Computed values

PBEsol ΔSCF on r2SCAN+rVV10 geometries gives a surface Si atom (bonded to 2 Si and 4 Ti, and to W of the adsorbate; 0.1 Å below the adsorbate-free surface's top heavy atom) beside reacted WCl5 (split into Cl4W (on Si and Ti) and Cl (on Ti)) on bare C54-TiSi2(001) (coverage 0.64 per nm²) (remark: its lab check passed, but had no case like this; the thin slab distorts; the surface is metastable, as it has a lower form; other products may be lower) a core-level Si 2p3/2 binding energy (from the Fermi level, calibrated to one measured line) of 99.43 eV and a core-level Si 2p3/2 binding-energy shift (relative to the substrate's own line) of 0.27 eV. PBEsol ΔSCF on r2SCAN+rVV10 geometries predicts that a surface Si atom (bonded to 4 Si, and to Ni of the adsorbate; 1.1 Å below the adsorbate-free surface's top heavy atom) beside the adsorbed product of the step Si-H* + Ni(acac)2 → Si-Ni(acac)* + Hacac on Si(100)-(2×1) with the dangling bond of every dimer atom saturated by one H (adsorbed at an areal density of 0.85/nm²) (remark: its lab check passed, but had no case like this; the product may have lower forms) has a core-level Si 2p3/2 binding energy (from the vacuum level of the adsorbate-free surface, calibrated to one measured line) of 104.06 eV and a core-level Si 2p3/2 binding-energy shift (relative to the substrate's own line) of 0.07 eV. r2SCAN ΔSCF on r2SCAN+rVV10 geometries predicts that a Si atom (in Cl5Si2; bonded to 2 Cl and Si, and to O of the surface) of the adsorbed product of the step O-H* + Si2Cl6 → O-Si(SiCl3)Cl2* + HCl (SiCl3 = trichlorosilyl) on amorphous Al2O3 bearing 7.2 OH groups per square nanometer (adsorbed at an areal density of 0.90/nm²) (remark: its lab check passed, but had no case like this; one small patch, and a learned potential made the glass; the surface is metastable, as it has a lower form; the product may have lower forms) has a core-level Si 2p3/2 binding energy (from the vacuum level of the adsorbate-free surface, calibrated to one measured line) of 107.35 eV. HSE06 ΔSCF on r2SCAN+rVV10 geometries gives a surface Si atom (bonded to Si and Ge, and to O of the adsorbate; 0.6 Å below the adsorbate-free surface's top heavy atom) beside reacted O3 (split into 3 × O (on Si)) on clean Si0.5Ge0.5(100)-p(2×2) with buckled dimers (adsorbed at an areal density of 0.82/nm²) (remark: one random arrangement of the alloy; other products may be lower; less sure, as electrons probably drifted into a level that the hole pulls down) a core-level Si 2p3/2 binding energy (from the vacuum level of the adsorbate-free surface, calibrated to one measured line) of 105.48 eV and a core-level Si 2p3/2 binding-energy shift (relative to the substrate's own line) of 1.25 eV. PBEsol ΔSCF on r2SCAN+rVV10 geometries gives a Si atom (in SiH; bonded to H, and to 4 W of the surface) of the adsorbed product of the step SiH3* → SiH2* + H* (earlier: SiH4 dissociates at its bond to H) on bare W(110) surface (adsorbed at an areal density of 0.88/nm²) (remark: its lab check passed, but had no case like this; the product may have lower forms) a core-level Si 2p3/2 binding energy (from the Fermi level, calibrated to one measured line) of 99.40 eV. PBEsol ΔSCF on r2SCAN+rVV10 geometries predicts that a Si atom (in Cl2Si; bonded to 2 Cl, and to 2 Ge of the surface) of the adsorbed product of the step SiCl3* → SiCl2* + Cl* (earlier: Si2Cl6 dissociates at its bond to SiCl3; SiCl3 = trichlorosilyl) on unpassivated germanium (100) in the p(2×2) tilted-dimer structure (adsorbed at an areal density of 0.78/nm²) (remark: its lab check passed, but had no case like this; the product may have lower forms) has a core-level Si 2p3/2 binding energy (from the vacuum level of the adsorbate-free surface, calibrated to one measured line) of 105.81 eV. r2SCAN ΔSCF on r2SCAN+rVV10 geometries gives a Si atom (in Cl3Si; bonded to 3 Cl, and to As of the surface) of the adsorbed product of the step Si2Cl6 → SiCl3* + SiCl3* (SiCl3 = trichlorosilyl) on bare GaAs(110) surface (adsorbed at an areal density of 0.74/nm²) (remark: its lab check passed, but had no case like this; the product may have lower forms) a core-level Si 2p3/2 binding energy (from the vacuum level of the adsorbate-free surface, calibrated to one measured line) of 107.84 eV. r2SCAN ΔSCF on r2SCAN+rVV10 geometries gives a surface Si atom (bonded to 3 N, and to N of the adsorbate; 0.2 Å below the adsorbate-free surface's top heavy atom) beside reacted SiH3(NMe2) (split into C2H8NSi (on N and Si) and H (on Si)) on bare β-Si3N4 (0001) surface (adsorbed at an areal density of 0.67/nm²) (remark: its lab check passed, but had no case like this; the surface is metastable, as it has a lower form; other products may be lower) a core-level Si 2p3/2 binding energy (from the vacuum level of the adsorbate-free surface, calibrated to one measured line) of 107.05 eV, a core-level Si 2p3/2 binding-energy shift (relative to the substrate's own line) of 0.24 eV, an initial-state part of the Si 2p3/2 shift (relative to the substrate's own line) of 0.25 eV and a final-state (screening) part of the Si 2p3/2 shift (relative to the substrate's own line) of -0.01 eV. HSE06 ΔSCF on r2SCAN+rVV10 geometries gives a Si atom (bonded to 3 O and C) of intact adsorbed (3-aminopropyl)triethoxysilane on hydroxyl-covered monoclinic ZrO2(-111) with a bridging OH density of 4.5 × 10¹⁴ cm⁻² (adsorbed at an areal density of 0.75/nm²) (remark: its lab check passed, but had no case like this; a bond of the surface opens) a core-level Si 2p3/2 binding energy (from the vacuum level of the adsorbate-free surface, calibrated to one measured line) of 107.14 eV. r2SCAN ΔSCF on r2SCAN+rVV10 geometries gives a Si atom (bonded to 3 H and N) of intact adsorbed SiH3(NiPr2) on bare AlN(10-10) surface (adsorbed at an areal density of 1.08/nm²) (remark: its lab check passed, but had no case like this; at best metastable, as a reacted form is lower) a core-level Si 2p3/2 binding energy (from the vacuum level of the adsorbate-free surface, calibrated to one measured line) of 106.91 eV. r2SCAN ΔSCF on r2SCAN+rVV10 geometries predicts that a Si atom (in Cl3Si; bonded to 3 Cl, and to O of the surface) of reacted SiCl4 (split into Cl3Si (on Hf and O) and Cl (on Hf)) on fluorinated monoclinic HfO2(001) with 7.6 × 10¹⁴ bridging F atoms/cm² (adsorbed at an areal density of 0.95/nm²) (remark: its lab check passed, but had no case like this; one of several forms of this termination; the surface is metastable, as it has a lower form; other products may be lower) has a core-level Si 2p3/2 binding energy (from the vacuum level of the adsorbate-free surface, calibrated to one measured line) of 109.16 eV. r2SCAN ΔSCF on r2SCAN+rVV10 geometries predicts that a surface Si atom (bonded to 4 O, and to C of the adsorbate; 1.4 Å below the adsorbate-free surface's top heavy atom) beside intact adsorbed HfCp2Me2 on amorphous SiO2 after drying, with 1.4 free OH/nm² and exposed, strained Si centers (adsorbed at an areal density of 0.69/nm²) (remark: its lab check passed, but had no case like this; one small patch, and a learned potential made the glass; the surface is metastable, as it has a lower form; partly dissociated, with a bond stretched by over 18%; at best metastable, as a reacted form is lower) has a core-level Si 2p3/2 binding energy (from the vacuum level of the adsorbate-free surface, calibrated to one measured line) of 108.53 eV, a core-level Si 2p3/2 binding-energy shift (relative to the substrate's own line) of -0.28 eV, an initial-state part of the Si 2p3/2 shift (relative to the substrate's own line) of 0.25 eV and a final-state (screening) part of the Si 2p3/2 shift (relative to the substrate's own line) of -0.53 eV. r2SCAN ΔSCF on r2SCAN+rVV10 geometries gives a Si atom (bonded to 3 O and C, and to O of the surface) of intact adsorbed Si(nPr)(OMe)3 on hydroxyl-covered anatase TiO2(001) with a terminal OH density of 4.7 × 10¹⁴ cm⁻² (adsorbed at an areal density of 0.78/nm²) (remark: its lab check passed, but had no case like this; the real surface's full reconstruction is left out) a core-level Si 2p3/2 binding energy (from the vacuum level of the adsorbate-free surface, calibrated to one measured line) of 107.41 eV. HSE06 ΔSCF on r2SCAN+rVV10 geometries predicts that a Si atom (bonded to 2 H and 2 I, and to O of the surface) of intact adsorbed SiH2I2 on bare MgO(100) surface (adsorbed at an areal density of 0.71/nm²) (remark: its lab check passed, but had no case like this) has a core-level Si 2p3/2 binding energy (from the vacuum level of the adsorbate-free surface, calibrated to one measured line) of 106.13 eV. r2SCAN ΔSCF on r2SCAN+rVV10 geometries predicts that a Si atom (in Cl5Si2; bonded to 2 Cl and Si, and to 2 O of the surface) of the adsorbed product of the step O-H* + Si2Cl6 → O-Si(SiCl3)Cl2* + HCl (SiCl3 = trichlorosilyl) on β-phase Ga2O3 (010) facet with a hydroxyl layer of 5.8 terminally bound and 5.8 bridge-bonded OH per nm² (adsorbed at an areal density of 0.73/nm²) (remark: its lab check passed, but had no case like this; the product may have lower forms) has a core-level Si 2p3/2 binding energy (from the vacuum level of the adsorbate-free surface, calibrated to one measured line) of 107.34 eV. PBEsol ΔSCF on r2SCAN+rVV10 geometries predicts that a Si atom (in C4H11O3Si; bonded to 3 O, and to O of the surface) of the adsorbed product of the step O-Si(OEt)3* + H2O → O-Si(OH)(OEt)2* + EtOH (earlier: Si(OEt)4 binds at O-H and loses OEt as EtOH) on amorphous InGaZnO4 with 6.9 OH per nm² (coverage 0.86 per nm²) (remark: its lab check passed, but had no case like this; one small patch, and a learned potential made the glass; the surface is metastable, as it has a lower form; the product may have lower forms) has a core-level Si 2p3/2 binding energy (from the vacuum level of the adsorbate-free surface, calibrated to one measured line) of 106.24 eV. PBEsol ΔSCF on r2SCAN+rVV10 geometries gives a surface Si atom (bonded to 4 Ni and Si, and to N of the adsorbate; 0.1 Å above the adsorbate-free surface's top heavy atom; one of 2 alike) beside intact adsorbed ZrCp(NMe2)3 on bare NiSi(010), in the setting Pnma, whose b is the shortest axis (coverage 0.44 per nm²) (remark: its lab check passed, but had no case like this; the thin slab distorts; the surface is metastable, as it has a lower form; partly dissociated, with a bond stretched by over 18%) a core-level Si 2p3/2 binding energy (from the Fermi level, calibrated to one measured line) of 99.89 eV and a core-level Si 2p3/2 binding-energy shift (relative to the substrate's own line) of 0.13 eV. PBEsol ΔSCF on r2SCAN+rVV10 geometries predicts that a Si atom (in C3H9Si; bonded to 3 C, and to 3 Co of the surface) of the adsorbed product of the step SiHMe3 → SiMe3* + H* on bare Co(0001) surface (adsorbed at an areal density of 1.19/nm²) (remark: its lab check passed, but had no case like this; the product may have lower forms) has a core-level Si 2p3/2 binding energy (from the Fermi level, calibrated to one measured line) of 99.52 eV. PBEsol ΔSCF on r2SCAN+rVV10 geometries predicts that a Si atom (in Cl2HSi; bonded to H and 2 Cl, and to 4 Cu of the surface) of reacted SiHCl3 (split into Cl2HSi (on Cu) and Cl (on Cu)) on bare Cu(100) (coverage 0.99 per nm²) (remark: its lab check passed, but had no case like this; other products may be lower) has a core-level Si 2p3/2 binding energy (from the Fermi level, calibrated to one measured line) of 101.00 eV. RPBE ΔSCF on r2SCAN+rVV10 geometries predicts that a Si atom (bonded to 2 H and N, and to N of the surface) of intact adsorbed trisilylamine on adsorbate-free cubic-phase TaN(100) with structural distortion (adsorbed at an areal density of 0.65/nm²) (remark: its lab check passed, but had no case like this; the thin slab distorts; the surface is metastable, as it has a lower form; the slab is probably too thin, so it may be 0.4 eV off; at best metastable, as a reacted form is lower; a bond of the surface opens) has a core-level Si 2p3/2 binding energy (from the Fermi level, calibrated to one measured line) of 101.49 eV. RPBE ΔSCF on r2SCAN+rVV10 geometries gives a Si atom (in SiH2; bonded to 2 H, and to 2 N of the surface) of reacted SiH2I2 (split into SiH2 (on N) and 2 × I (with no bond to the surface)) on TiN(111), with a full layer of NH in the places of the next N (coverage 1.08 per nm²) (remark: its lab check passed, but had no case like this; an idealized termination; other products may be lower) a core-level Si 2p3/2 binding energy (from the Fermi level, calibrated to one measured line) of 100.81 eV. PBEsol ΔSCF on r2SCAN+rVV10 geometries predicts that a Si atom (bonded to 2 C and 2 Cl) of intact adsorbed SiMe2Cl2 on 0.25 ML O(fcc)/Ir(111)-(2×2) (adsorbed at an areal density of 0.98/nm²) (remark: its lab check passed, but had no case like this; at best metastable, as a reacted form is lower) has a core-level Si 2p3/2 binding energy (from the Fermi level, calibrated to one measured line) of 101.54 eV.